DFT results

formula; symmetry; system; method; result
Pb2Cs2Br5I; No. 65; under biaxial strain of +0.8% in the (010) plane; GGA-PBEsol; "lattice parameter a 11.86 Å; cell length b 12.17 Å; c 5.896 Å; ρ_calc 4.710 g/cc; mean distance to the closest neighbouring atom 3.146 Å; distance from iodine to the closest atom in its first coordination shell 3.125 Å"
Sn4C3Ge; No. 115; -; PBE+D3(BJ); softest optical mode frequency at q = 0 (negative if unstable) 53.26 1/cm